Calculated properties

HSE06-D3(BJ)//r²SCAN+rVV10 predicts that the reaction GaCl(g) + NH2* → NH(GaHCl)* (insertion in a surface bond) at a surface Ga atom on GaN(0001) with co-adsorbed H on surrounding sites (3/4 ML H, with an H-terminated Ga neighbour, 1.05 nm² supercell) (remark: not checked against measurements; the surface rearranged as it relaxed) has an Ea from the adsorbed state of 3.07 eV, a transition-state energy relative to the separated reactants of 0.85 eV and an activation energy for the back reaction of 1.82 eV.
DD-PBE0 on HSE06 geometries gives a Ta interstitial defect in β-Si3N4 (charge 0, spin 1/2, about S6 symmetry, nucleus: Si with 4 N at 1.73 to 1.74 Å, 5.76 Å from the atom with the most spin, mean of 6 alike) a ∫(ρ↑ − ρ↓) dV over the atom's Voronoi cell of 0.000 electrons.
r²SCAN on r²SCAN+rVV10 geometries gives a C atom (bonded to H, O and 2 C) of intact adsorbed AlMe2(OiPr) on bare C54-TiSi2(001) (coverage 0.64 per nm²) (remark: the thin slab distorts; the surface is metastable, as it has a lower form; a bond of the surface opens) a ground-state Bader charge of C of 0.46 e, a Bader charge on core-ionised C, counting the hole's positive charge of -0.58 e and an extra electrons in the adsorbate's Bader volumes with the core hole relative to the ground state (overestimate of charge transfer) of 0.42.
transition-state theory with Eckart tunneling on ωB97M-V//ωB97X-D3(BJ) predicts that the gas-phase formation of Sc(NH2NH)Cl2 and HCl from ScCl3 and N2H4 by protonolysis (remark: this method missed its lab check on rates; overstated, as the saddle lies below the reactants; the pair may be trapped as a complex) has a log10 of the per-collision reaction probability at 100 °C in the high-pressure limit of -3.4, a log10 of the per-collision reaction probability at 200 °C in the high-pressure limit of -3.1, a log10 of the per-collision reaction probability at 300 °C in the high-pressure limit of -3.2 and a log10 of the per-collision reaction probability at 400 °C in the high-pressure limit of -3.3.
transition-state theory on ωB97M-V//r²SCAN+rVV10 gives the reaction Ru(dmpd)* + H2 → RuH(dmpd)* + H* (with that H on an atom that held the fragment) on amorphous SiO2 with 4.1 OH per nm², carrying the product of O-H* + Ru(dmpd)2 → O-Ru(dmpd)* + Hdmpd (1.45 nm² supercell, gas pressure 10 Pa) (remark: not checked against measurements; one patch of a glass that a learned potential made; the precursor's own reaction is doubtful; the product can fall back, so it assumes a further step that takes 1 s; the slab has a lower form) a log10(net TOF / s⁻¹) at 150 °C, without competing reactions of -9.0, a log10(net TOF / s⁻¹) at 250 °C, without competing reactions of -9.3, a log10(net TOF / s⁻¹) at 350 °C, without competing reactions of -9.5 and a log10(net TOF / s⁻¹) at 450 °C, without competing reactions of -9.6.
PW6B95-D3(BJ)//ωB97X-D3(BJ) gives the gas-phase addition reaction of MoO2Br2 with HCHO giving Mo(HCOO)(OH)Br2 (remark: not checked against measurements) a singlet TS enthalpy at 298 K with respect to the isolated reactants (step 2 of 2) of 189.0 kJ/mol.
r²SCAN+rVV10//rev-vdW-DF2 predicts that the reaction CH3* → CH2* + H* on Si-terminated PtSi(011) (axes b < a < c) (remark: not checked against measurements) has a reaction energy for separately adsorbed reactants and products of 0.83 eV.
transition-state theory on optB88-vdW//r²SCAN+rVV10 gives the reaction aniline → NHPh* + H* (by N-H scission, opening one of the surface's Si-N bonds) on amorphous Si2N2O (1.7 NH2/nm², 3.4 OH/nm², 3.4 NH/nm²) (1.18 nm² supercell, gas pressure 10 Pa) (remark: r2SCAN+rVV10 missed its lab check on sticking probabilities; its edge-sharing tetrahedra may be unusually reactive; one patch of a glass that a learned potential made; the slab has a lower form; with estimated vibrations) a log10 of the first-order rate constant for reaction of the adsorbed species, in s⁻¹, at 250 °C of -3.2.
HSE06 on r²SCAN geometries predicts that an O atom (bonded to 4 In; 3.37 Å from the defect) at an O vacancy holding one H (charge -1; as H on metal; the missing O was bonded to 2 In and 1 Ga; nearest metals In at 1.4 Å, In at 1.9 Å, Ga at 2.2 Å, In at 3.4 Å and In at 3.4 Å) in amorphous indium gallium oxide with an atomic In:Ga ratio of 2:1 (remark: such values missed their lab check; a learned potential made the glass; metals trap two of the electrons, and in HSE06 such forms are almost never as stable as charge +1) has a ¹⁷O quadrupolar coupling constant C_Q of 2.21 MHz.
scalar-relativistic MP2 predicts that an isolated pair of neutral B and Br atoms (lowest electronic state found, head-on collision, by centre-of-mass energy) (remark: not checked against measurements) has a r_min at 1 eV of 1.368 angstrom, a r_min at 3 eV of 1.318 angstrom, a r_min at 10 eV of 1.200 angstrom, a r_min at 30 eV of 1.027 angstrom, a r_min at 100 eV of 0.779 angstrom and a r_min at 300 eV of 0.551 angstrom.
HSE06-D3(BJ)//r²SCAN+rVV10 gives the reaction MoO2Br2 → MoO2Br* + Br* on amorphous Al2O3 with 7.2 OH per nm² (1.11 nm² cell) (remark: r2SCAN+rVV10 missed its lab check on barriers; includes a surface proton's move; one patch of a glass that a learned potential made; other bonds change too; the slab has a lower form) an activation barrier relative to the adsorbed state of 1.32 eV.
HSE06 on r²SCAN geometries predicts that an O atom (bonded to 2 Ga and 2 Zn; 2.98 Å from the defect) at interstitial H (charge +1; as a hydroxyl; nearest metals Ga at 2.4 Å, Zn at 2.5 Å, Ga at 2.7 Å, Ga at 2.8 Å and Zn at 2.8 Å) in amorphous gallium zinc oxide with an atomic Ga:Zn ratio of 2:1 (remark: such values missed their lab check; a learned potential made the glass) has a ¹⁷O quadrupolar coupling constant C_Q of 3.75 MHz.
transition-state theory on rev-vdW-DF2//r²SCAN+rVV10 predicts that the reaction [C6H17N2Si]* + Mo(MeCp)(CO)2(NO) → [C6H17N2Si]Mo(MeCp)(CO)(NO)* + CO (Mo(MeCp)(CO)2(NO) = dicarbonyl(methylcyclopentadienyl)(nitrosyl)molybdenum) at a full inhibitor layer of bis(dimethylamino)dimethylsilane (bound by SiMe2(NMe2)2 → SiC6H17N2* + ½ H2; 2.0 per nm²) on clean Mo(110) (1.54 nm² supercell, gas pressure 10 Pa) (remark: not checked against measurements; an unconfirmed saddle; with estimated vibrations) has a log10 of the first-order rate constant for reaction of the adsorbed species, in s⁻¹, at 250 °C of -12.3.
transition-state theory with Eckart tunneling on ωB97M-V//ωB97X-D3(BJ) predicts that the formation of MoO2(N(CH3)2)I and SiH3I from MoO2I2 and SiH3N(CH3)2 in the gas phase (remark: not checked against measurements) has a log10 of the per-collision reaction probability at 100 °C in the high-pressure limit of -12.2, a log10 of the per-collision reaction probability at 200 °C in the high-pressure limit of -11.1, a log10 of the per-collision reaction probability at 300 °C in the high-pressure limit of -10.3 and a log10 of the per-collision reaction probability at 400 °C in the high-pressure limit of -9.8.
rev-vdW-DF2 gives CH3CH(CH3)NC(CH3)N adsorbed on Al/Co-terminated CoAl(110) (remark: this method missed its lab check) a formation energy (gas-phase references: CH4, NH3, H2) of 3.15 eV.
BEEF-vdW on rev-vdW-DF2 geometries gives an ordered monolayer of the phosphonic acid C18H39O3P (R-PO(OH)2 → RPO3H* + ½ H2, R = octadecyl) on clean Au(111) (3.43 molecules/nm², 1 per cell) (remark: not checked against measurements; without the herringbone reconstruction) a grafting energy per molecule from the vapour onto the ungrafted surface (favourable when negative) of -1.24 eV and a work function of the surface without the monolayer of 5.34 eV.
r²SCAN gives the 28 Ga atoms in amorphous indium gallium zinc oxide with an atomic ratio of In:Ga:Zn = 2:2:1 (quenched structure 4, no defects) (remark: such values missed their lab check; a learned potential made the glass) a site-averaged absolute value of C_Q for ⁷¹Ga (all Ga sites) of 16.4 MHz, a magnitude of the ⁷¹Ga quadrupole coupling constant C_Q averaged over the 21 atoms with 4 O nearest neighbors of 16.9 MHz and a magnitude of the ⁷¹Ga quadrupole coupling constant C_Q averaged over the 7 atoms with 5 O nearest neighbors of 14.8 MHz.
LAK on r²SCAN geometries predicts that an O atom (bonded to 1 In, 1 Ga and 1 Zn; 3.01 Å from the defect) at an O vacancy holding one H (charge -1; as H on metal; the missing O was bonded to 1 In, 1 Ga and 1 Zn; nearest metals Zn at 1.9 Å, In at 2.2 Å, Ga at 2.4 Å, Ga at 3.0 Å and Ga at 3.4 Å) in amorphous indium gallium zinc oxide with an atomic ratio of In:Ga:Zn = 2:1:1 (remark: such values missed their lab check; a learned potential made the glass; metals trap two of the electrons, and in HSE06 such forms are almost never as stable as charge +1; includes a lasting rearrangement of the glass) has a ¹⁷O quadrupolar coupling constant C_Q of 3.72 MHz.
ωB97M-V//ωB97X-D3(BJ) gives the gas-phase reaction NH3 + cyclo[OSiH2OSiH2OSiH2] → NH2SiH2OSiH2OSiH2OH (second reactant: a molecular model of a siloxane ring of three Si; surface modeled: silica) an Eckart tunneling coefficient of the highest-lying transition state at 100 °C of 1.1, an Eckart tunneling coefficient of the highest-lying transition state at 200 °C of 1, an Eckart tunneling coefficient of the highest-lying transition state at 300 °C of 1 and an Eckart tunneling coefficient of the highest-lying transition state at 400 °C of 1.
HSE gives polar o-ZrO2 co-doped with cation-site Nb (12.5%) and anion-site N (6.25%) (0 GPa, Zr28Nb4O60N4 quasirandom supercell, single configuration, single domain, 1-axis on the long axis, 3-axis on the polarization vector as defined from cubic fluorite) (remark: not checked against measurements) an elastic modulus C11 of 338 GPa, an elastic modulus C22 of 404 GPa, an elastic modulus C33 of 404 GPa, an elastic modulus C23 of 132 GPa, an elastic modulus C13 of 94 GPa and an elastic modulus C12 of 122 GPa.
r²SCAN predicts that the 14 O atoms (those within 4 Å of the defect) at an O vacancy (charge +2; the missing O was bonded to 2 In and 1 Ga; nearest metals In at 2.0 Å, In at 2.2 Å, Ga at 2.3 Å, In at 3.6 Å and Zn at 3.8 Å) in amorphous indium gallium zinc oxide with an atomic ratio of In:Ga:Zn = 10:1:1 (remark: not checked against measurements; a learned potential made the glass; includes a lasting rearrangement of the glass; without the cell's charged background, about 0.2 eV higher per unit of positive charge) has a mean O 1s ΔBE (initial state, same atoms, defective minus defect-free) of 0.12 eV.
rev-vdW-DF2//r²SCAN+rVV10 predicts that the reaction PHC(CH3)3* → PC(CH3)3* + H* (decomposition of an adsorbed fragment; the group's H moves to a surface Ge atom that is three or more bonds from its site, and its P atom bonds to a surface Ge atom that is two bonds from its site) at the two atoms of one dimer (Ge-PHC(CH3)3 and Ge-H) on otherwise bare Si(001)-2×1 with a single-atomic-layer Ge termination (slab model with a 2.36 nm² lateral cell) (remark: not checked against measurements) has a reaction energy ΔE of 0.28 eV.
r²SCAN ΔSCF on r²SCAN+rVV10 geometries gives a C atom (bonded to 3 H and Si; one of 3 alike) of intact adsorbed SiMe3Cl on amorphous HfO2 bearing 6.7 OH groups per square nanometer (surface coverage 0.84 nm⁻²) (remark: not checked against measurements; one small patch, and a learned potential made the glass) a ΔEB(C 1s) relative to C bound to one Si and 3 H in gaseous (CH3)3SiCl of -0.95 eV, an initial-state part of the C 1s shift (relative to C bonded to 3 H and Si in gaseous SiMe3Cl) of 0.09 eV and a final-state (screening) part of the C 1s shift (relative to C bonded to 3 H and Si in gaseous SiMe3Cl) of -1.04 eV.
ωB97M-V//ωB97X-D3(BJ) predicts that gaseous AuCl(PMe3) (name: chloro(trimethylphosphine)gold) (remark: the ion is at best metastable) has an Au 6s character of the added electron's orbital in the dissociated anion of 66 %, a Cl 3p character of the added electron's orbital in the dissociated anion of 17 %, a portion of the attached electron's MO in the fragmented anion not spanned by the occupied free-atom shells of 10 % and a root-mean-square radius of the orbital occupied by the excess electron in the dissociated anion of 2.1 angstrom.
r²SCAN gives the vacancy–H complex (Va(Zr)–H(i)) in HfZrO4 (Pc) (polar orthorhombic phase, Hf and Zr in alternate (001) planes, charge -1, atom: O with 1 O at 1.49 Å, 1 Zr at 2.14 Å and 2 Hf at 2.22 to 2.80 Å, 2.1 Å from the defect) a ground-state Bader charge of O of -0.77 e and a change in O Bader charge relative to the perfect crystal of 0.55 e.
GGA-PBEsol gives an Os antisite on the Si site in OsSi (Pm-3m) an Os defect site moment along the supercell's total magnetic moment of 0.68 Bohr magnetons.
RPBE//rev-vdW-DF2 gives RuCl2(CO) on Ru(0001) with 5.9 preadsorbed Cl atoms per nm² (slab area 1.02 × 10⁻¹⁴ cm² per cell) (remark: the same calculation in rev-vdW-DF2 missed its lab check on clean surfaces; an adsorbed state may be short-lived) an E_f [Ru(s)/CH4(g)/H2O(g)/HCl(g)/H2(g) references] of 2.64 eV and an E_ads − E_ads(clean surface), positive if weaker of 1.77 eV.
TASK predicts that an O vacancy near the interface of amorphous HfO2 on monolayer MoS2 (4.2 Å into the amorphous HfO2 from interface 1, at a site bonded to 3 Hf) (remark: one site in one model; shallow levels aren't counted; a lower structure may be missing) has a charge state stable throughout the bandgap of single-layer MoS2 of 2 e.
transition-state theory on PBEsol with r²SCAN+rVV10's prefactor gives a single Mo atom adsorbed at an A-type, square-microfaceted step of Ir(111) (remark: the same calculation in r2SCAN+rVV10 missed its lab check on barriers) a single-path hop rate of a step-attached adatom along the step foot at 25 °C of 7.9e-09 s⁻¹, a single-path hop rate of a step-attached adatom along the step foot at 100 °C of 0.00013 s⁻¹, a single-path hop rate of a step-attached adatom along the step foot at 250 °C of 9.0 s⁻¹ and a single-path hop rate of a step-attached adatom along the step foot at 400 °C of 4200 s⁻¹.
GGA-PBEsol gives Cu_5 on Si(111) terminated with 1 ML CH3, counted as one CH3 per top Si atom (most stable cluster geometry obtained, surface reaction not included) (remark: the same calculation in r2SCAN+rVV10 missed its lab check; may include a change of the surface itself; a cluster changed between flat and heaped in this method; the flat form may be barely stable, or a saddle) a per-atom energy with the bulk metal as zero of 1.99 eV, a cluster binding energy per atom with respect to atoms in vacuum (> 0 if bound) of 2.09 eV and a splitting energy into 3-atom + 2-atom adsorbed clusters of 2.26 eV.
PBE0-D3(BJ)//ωB97X-D3(BJ) predicts that gaseous GeClBr2 (name: dibromochlorogermyl radical) (remark: not checked against measurements) has an IP_vert of 9.23 eV, an adiabatic ionisation energy of 8.26 eV, a vertical first electron affinity of 2.90 eV, an adiabatic electron affinity EA_ad of 3.74 eV and a VDE of the anion of 4.26 eV.
LDA predicts that polar orthorhombic (Pca21) ZrO2 with La on 12.5% of the cation sites and compensating vacancies on 3.12% of the O sites (zero external stress, random alloy modelled by one Zr28La4O62 SQS) (remark: not checked against measurements; the polar phase is strongly distorted) has an arithmetic mean of the Voigt and Reuss bulk moduli of 209 GPa and a Hill shear modulus, GH of 82 GPa.